First-principles data

r²SCAN predicts that a neutral vacant Pb site in a sheet of PbIn$_2$F$_4$ (28-atom supercell) has a separation of the outermost nuclei along the surface normal of 5.790 Å, an average displacement of first-nearest-neighbor atoms away from the defect site of 0.257 Å and a maximum host-atom displacement of 0.614 Å. HSE12 gives BiSc$_4$S$_2$ (space group P2$_1$/m) a DOS near E$_F$ (about ±0.4 eV) of 0.342 states/eV per atom. r²SCAN+SOC gives Hf substituting for In in In$_2$Pt (space group Fm$\bar{3}$m) (1/16 substitution) (remark: doubtful) an energy of substitution of -0.63 eV. r²SCAN predicts that RuV$_3$Zr$_2$ (space group P6$_3$/mmc) has a formation energy of -0.28 eV per atom.